Ta8CoSi3 in P422, #89 was studied in hybrid DFT (HSE06), where its calculated electronic band gap equals 0.0 eV.

Mg3Zn3S2Se4 in Cm, #8 was studied in r2SCAN+SOC, where its calculated electronic band gap equals 2.4 eV.

Within DFT (r2SCAN), Mo2CuAl in P4/mmm, #123 (on the lattice of Ti2CuAl) is found to have a calculated electronic band gap of 0.0 eV.

SrAgF4 in I4/mcm, #140 was studied in DFT (PBEsol), where its calculated electronic band gap equals 0.0 eV.